DFT results

With LAK on r2SCAN geometries, we obtain for an O atom (bonded to 2 Ga and 2 Zn; 3.72 Å from the defect) at an O vacancy (charge +2; the missing O was bonded to 1 In, 1 Ga and 1 Zn; nearest metals Ga at 2.3 Å, In at 2.5 Å, Zn at 2.7 Å, Ga at 2.7 Å and Ga at 3.2 Å) in non-crystalline InGaZnO4 (remark: such values missed their lab check; a learned potential made the glass; the sign means little, as η is near 1) a ¹⁷O quadrupolar coupling constant C_Q of -3.10 MHz.